DFT results

Within GGA-PBEsol, the (10-10) hexagonal Al<sub>3</sub>CuCa<sub>2</sub> surface (P6<sub>3</sub>/mmc) (4.8 Å thick film) is found to have a surface formation energy of 0.90 J m-2. Within r²SCAN, the (0 0 1) tetragonal AlAu<sub>2</sub> surface (I4<sub>1</sub>/amd) (11.4 Å thick film) (remark: doubtful) is found to have a surface formation energy of 0.62 J m-2. Within rev-vdW-DF2, the (0 0 1) B19 PtV surface (Pmma) (4.7 Å thick film) (remark: doubtful: it includes the strain energy of another functional's geometry) is found to have a surface formation energy of 2.37 J m-2. the (1 0 1) tetragonal ZnPt<sub>5</sub> surface (P4/mmm) (10.7 Å thick film) was studied in r²SCAN, where its surface formation energy equals 1.79 J m-2. Within GGA-PBEsol, the (1 0 0) tetragonal Ta<sub>2</sub>HfN surface (P4/nmm) (4.9 Å thick film) is found to have a surface formation energy of 2.70 J m-2. the (1 1 0) cubic AlZnIr<sub>2</sub> surface (Fm-3m) (8.5 Å thick film) was studied in optB88-vdW (remark: doubtful: it includes the strain energy of another functional's geometry), where its surface formation energy equals 2.31 J m-2. the (11-20) trigonal Zn<sub>2</sub>MgSSe<sub>2</sub> surface (P3m1) (8.0 Å thick film) was studied in GGA-PBEsol, where its surface formation energy equals 0.41 J m-2. Within r²SCAN, the (0 1 0) monoclinic Sn<sub>2</sub>Si<sub>5</sub>C surface (Cm) (7.7 Å thick film) is found to have a surface formation energy of 1.23 J m-2. the (11-20) rhombohedral HgCaBr<sub>2</sub> surface (R-3m) (10.4 Å thick film) was studied in optB88-vdW (remark: doubtful: it includes the strain energy of another functional's geometry), where its surface formation energy equals 0.25 J m-2. the (0 0 1) monoclinic VHfO<sub>4</sub> surface (P2<sub>1</sub>/c) (14.6 Å thick film) was studied in HSE (remark: doubtful: it includes the strain energy of another functional's geometry), where its surface formation energy equals 1.02 J m-2. The (11-20) surface of ZrTa2SiC4 (P3m1) (8.4 Å film) was studied in PET-OMat-S (machine-learned potential), where its surface formation energy equals 1.59 J m-2. the (11-20) hexagonal InZnZr<sub>4</sub>C<sub>2</sub> surface (P-6m2) (8.3 Å thick film) was studied in r²SCAN, where its surface formation energy equals 1.84 J m-2.